formula & symmetry & case & functional & remark & result \\
\hline
trigonal ZrTiSnS$_{6}$ & No. 156 & -1% strain applied along the [11$\bar{2}$0] axis & rVV10 & doubtful: the cells may differ in a second way, such as a distortion that only some of them made, so their differences needn't come from the stated change & lowest optical phonon at the zone centre (negative if imaginary) 23.28 cm⁻¹ \\
triclinic PdGaTe$_{4}$ & No. 2 & - & DFT-r2SCAN & doubtful: this method may have relaxed the cell to another structure than the given one & volume 26 Å³ per atom \\